{"compound": "m-HfO2", "system": "nearest-neighbor C_{O}–Cu_{i} pair, charge 0, spin 1/2, on the O site with 4 Hf at a mean 2.20 Å, about C1 symmetry, nucleus: O with 3 Hf at 2.04 to 2.14 Å, 2.65 Å from the atom with the most spin", "method": "PBEsol on HSE06 geometries", "isotropic ¹⁷O hyperfine coupling a [MHz]": -7.70, "axial ¹⁷O hyperfine coupling b (A∥ = a + 2b) [MHz]": -5.71, "quadrupole coupling eQVzz/h of ¹⁷O [MHz]": 0.67, "net spin on the atom (in its Voronoi cell) [electrons]": 0.037}
{"compound": "alpha-Al2O3", "space_group": "R-3c", "system": "nearest-neighbor C_{Al}–Mg_{Al} pair, charge +1, spin 1/2, about C1 symmetry, nucleus: O with 4 Al at 1.87 to 2.02 Å, 2.49 Å from the atom with the most spin", "method": "HSE06", "isotropic ¹⁷O hyperfine coupling a [MHz]": -18.1, "axial ¹⁷O hyperfine coupling b (A∥ = a + 2b) [MHz]": -18.8, "quadrupole coupling eQVzz/h of ¹⁷O [MHz]": 0.93, "field-gradient asymmetry η": 0.88, "net spin on the atom (in its Voronoi cell) [electrons]": 0.105, "net s spin on the atom (in its PAW sphere) [electrons]": 0.003}